1. B4N3Sb (space group Pmm2): HSE06 calculated band gap 0.0 eV
2. titanium(IV) oxide (space group P3221), constrained to the GeO2 lattice: LDA+U calculated band gap 3.3 eV; vs experiment: unstrained TiO2 (phase not stated): band gap 3.2 eV
3. ZrTiN2O (space group Cm), +1.6% uniaxial strain along [100], other dimensions held: PBE calculated band gap 1.3 eV
4. titanium aluminum nitride Ti4AlN5 (space group C2/m): PBE calculated band gap 0.0 eV
5. Al2PAs (space group P3m1), on the lattice of Ga2PAs: r²SCAN+D3(BJ) calculated band gap 2.0 eV
6. molybdenum(IV) selenide, sheet: HSE06 calculated band gap 1.9 eV
7. PtNi2Cu4 (space group R3m), +2% uniaxial strain along [0001]: PBEsol calculated band gap 0.0 eV
8. Fe2PtNi intermetallic (space group Cmmm), -3% [001] uniaxial strain, lateral dimensions fixed: PBE calculated band gap 0.0 eV
9. ordered In0.5Al0.5Sb (space group F-43m): r²SCAN+D3(BJ) calculated band gap 1.0 eV
10. hafnium zirconium chromium nitride HfZrCrN3 (space group I4mm): LDA calculated band gap 0.0 eV
11. niobium tungsten carbide Nb4WC5 (space group R-3m), constrained to the Zr4WC5 lattice: LAK calculated band gap 0.0 eV
12. AgBiPI (space group R3m): PBE+D3(BJ) calculated band gap 0.0 eV
13. daubréelite (iron thiochromite), at a pressure of 2.5 GPa: PBEsol calculated band gap 0.0 eV
14. Zr3GeO8 (space group Pmm2): revPBE calculated band gap 2.2 eV
15. Ga2AlAs3 (space group Imm2): HSE06@PBE calculated band gap 1.4 eV
16. Ga3TeSeS, sheet, both in-plane lattice constants changed by +1.5%: PBEsol calculated band gap 1.4 eV
17. ordered Nb0.5Ta0.5C (space group R-3m): vdW-DF-cx calculated band gap 0.0 eV
18. α-tungstia (space group P4/nmm), +2.25% [001] uniaxial strain, lateral dimensions fixed: GW (G0W0@PBE) calculated band gap 1.2 eV; vs experiment: unstrained WO3 (phase not stated): band gap 2.8 eV (orthorhombic)
19. BaZrFe4P4 (space group C2/m), +0.8% biaxial strain in the (100) plane: PBE calculated band gap 0.0 eV
20. Cu2AuIn intermetallic (space group F-43m), at a pressure of 16 GPa: r²SCAN+D3(BJ) calculated band gap 0.0 eV
21. cobalt aluminum silicide Co2AlSi2 (space group P-3m1), strained +3.38% in shear between [11-20] and [0001]: r²SCAN+rVV10 calculated band gap 0.0 eV
22. ordered In0.4Ga0.6P (space group R3m): PBEsol0 calculated band gap 2.3 eV; vs experiment: In0.4Ga0.6P (alloy, F-43m): band gap 1.85 eV (approximate, 30-35 nm film made by In ion implantation into GaP(111) and annealing)
23. ordered Ga0.6Al0.4P0.8As0.2 (space group Cm): LDA calculated band gap 1.4 eV
24. SiGe2C (space group P-4m2), +1.5% [100] uniaxial strain: revPBE calculated band gap 0.0 eV